transition-state theory on rev-vdW-DF2//r2SCAN+rVV10 run on amorphous SiO2 with 4.1 OH/nm², reaction [C7H17NO2Si]H* + MoCl5 → [C7H17NO2Si]MoCl4* + HCl at a full inhibitor layer of (3-aminopropyl)triethoxysilane (bound by APTES + H* → SiC7H18NO2* + C2H6O; 1.4 per nm²), A = 1.45 nm², P = 10 Pa (remark: not checked against measurements; an unconfirmed saddle; one patch of a glass that a learned potential made; the slab has a lower form; with estimated vibrations) finished: Arrhenius activation energy of the reaction from the adsorbed state (400 °C) = 0.35 eV, log10 of the rate constant of the reaction from the adsorbed state in s⁻¹ (400 °C) = 10.1, log10 of the reverse rate constant in s⁻¹ (400 °C) = 9.1, log10 of the reaction probability per collision (400 °C) = -2.9